## Zr2TiO6 (P42/mnm), (100) surface, 9.5 Å film
HISS+SOC results
electron affinity: 3.8 eV

## Pt5Ge2 (C2/c), (100) surface, 10.7 Å film
HSE06 results
DOS near EF (about ±0.2 eV): 0.301 states/eV per atom

## ThSi2-type YSi2 (I41/amd), Cd substituting for Y, 1 in 18
HISS results
DOS near EF (about ±0.4 eV): 0.342 states/eV per atom

## Mn3FeNi2 (P4/mmm)
PET-OMat-S (machine-learned potential) results
Hill-averaged shear modulus GH: 59.52 GPa
polycrystalline Young's modulus (Hill): 155.7 GPa
C11: 171.2 GPa
C12: 124.1 GPa
C13: 111.3 GPa
C33: 183.0 GPa

## FeCoPtNi (I-4m2), (100) surface, slab thickness = 3.7 Å
PET-OMat-S (machine-learned potential) results
surface energy γ: 2.2 J/m^2

## rock-salt HfN (Fm-3m), Mg substituting for Hf, 1 in 27
r²SCAN+SOC results
DOS near EF (about ±0.4 eV): 0.256 states/eV per atom

## CoPtNi3Al3 (Pm), neutral Ni vacancy (site 1 of 3), 24-atom cell
MS0 results
DOS near EF (about ±0.4 eV): 0.568 states/eV per atom

## Mg5SSe4 (Immm), (010) surface, slab thickness = 10.8 Å
HSE06 results
computed smallest direct gap: 3.228 eV